Simulation summary

Task: estimate the HSE06+D3(BJ) result for HgGaSTe (space group P-3m1, no. 164).
Answer: cell volume per atom 24.0 Å^3/atom

Task: estimate the HISS result for Sc2SeP (space group R-3m, no. 166).
Answer: density of states within about 0.2 eV of the Fermi energy 0.303 states/eV per atom and mean Fermi velocity ⟨v_F⟩ 6.965 10⁵ m/s

Task: estimate the DFT-PBEsol result for In4GaP4Sb (space group Imm2) (at 6 GPa) (remark: without LO-TO splitting).
Answer: highest optical phonon frequency at Γ 354 cm^-1

Task: estimate the revTPSS result for ZnSiO3 (space group Amm2, no. 38).
Answer: electron band mass 0.40 m_0

Q: What does PET-OMAD-S (machine-learned potential) give for ordered Hg0.5Cd0.25Zn0.25Te (space group I-4, no. 82)?
A: The lowest zone-centre optic mode frequency (negative when imaginary) is 22.31 cm^-1, the average lattice thermal conductivity at 300 K is 1.205 W/(m K), the κ_L (⊥ c, 300 K) is 1.232 W/(m K), the lattice thermal conductivity in the c direction at 300 K is 1.151 W/(m K) and the average κ_L at 300 K (isotopically pure) is 1.207 W/(m K).

Q: What does MACE-MPA-0 (machine-learned potential) give for ordered CsAgSe0.5Te0.5 (space group P-6m2, no. 187)?
A: The bulk elastic modulus is 21 GPa.

Task: estimate the DFT-PBEsol result for RbICl (space group Cm, no. 8).
Answer: average ε_∞ 3.247 and directionally averaged long-wavelength refractive index 1.802

Task: estimate the DFT-PBEsol result for BaCdTe2 (space group I-4m2).
Answer: theoretical electronic band gap 0.97 eV

Task: estimate the SevenNet-0 (machine-learned potential) result for ordered TaVSi2Sb0.5P1.5 (space group I4mm, no. 107).
Answer: bulk elastic modulus 157 GPa

Task: estimate the HISS result for ordered Mg0.25Cd0.75S0.5Se0.5 (space group R3m, no. 160) (P = 3 GPa).
Answer: theoretical electronic band gap 2.30 eV

Q: What does DFT-PBEsol give for LiHSe (space group Cc, no. 9) (ε_[001] = +0.8%, uniaxial)?
A: The E(ε) − E(0) is 0.085 meV/atom and the longitudinal stress in uniaxial tension (+) or compression (−) is 0.197 GPa.

Q: What does DFT-r2SCAN give for MgTiRuIr (space group F-43m) (+2% biaxial strain in the (111) plane)?
A: The lattice parameter a is 6.198 Å, the ρ_calc is 10.20 g/cm^3, the mean NN distance is 2.612 Å, the shortest Ti nearest-neighbour distance is 2.600 Å, the longest Ti bond length in the first coordination shell is 2.711 Å and the (111) out-of-plane strain is -1.627 %.